When a (100)-oriented surface of Nb12Mn3Ru intermetallic [Pm-3m, cubic] is calculated with DFT-r2SCAN, the surface energy is 2.43 J/m².

We ran r²SCAN+rVV10 on a (210)-oriented Cs4 Si1 Te4 surface [P-43m, cubic] and found that its surface energy is 0.15 J/m².

We ran DFT-r2SCAN on a (001)-oriented surface of Ti2W8Mn5 intermetallic [P42/mnm, tetragonal] and found that its surface energy is 3.04 J/m².

We ran DFT-r2SCAN on the (02-21) surface of CuCr4VS8 [P3m1] (remark: may be polar) and found that its surface energy is 0.74 J/m².

When the (10-10) surface of Mn5Ge3 [P63/mcm] is calculated with DFT-r2SCAN, the surface energy is 1.38 J/m².

We ran DFT-r2SCAN on the (110) surface of Nb3Ni [Pm-3n] (no spin) and found that its surface energy is 2.63 J/m².

When a (100)-oriented Cd1 Hg2 S1 Te2 surface [Cmc21, orthorhombic] is calculated with r²SCAN+rVV10, the surface energy is 0.23 J/m².

We ran DFT-r2SCAN on a (0001)-oriented Hf1 Mg1 O6 Sc1 Ti1 surface [R3, rhombohedral] (remark: may be polar) and found that its surface energy is 1.19 J/m².

We ran DFT-r2SCAN on a (100)-oriented ordered Ta0.125Nb0.875Mn2Sn surface [Fm-3m, cubic] and found that its surface energy is 1.49 J/m².

When a (110)-oriented surface of Sc12Ni5In intermetallic [Immm, orthorhombic] (spin-restricted) is calculated with DFT-r2SCAN, the surface energy is 1.39 J/m².

We ran r²SCAN+rVV10 on the (010) surface of Cs3Ba2SrBi3 [Amm2] and found that its surface energy is 0.45 J/m².

When a (021)-oriented ordered Ge0.5Si0.5O2 surface [P2/c, monoclinic] is calculated with DFT-r2SCAN, the surface energy is 1.31 J/m².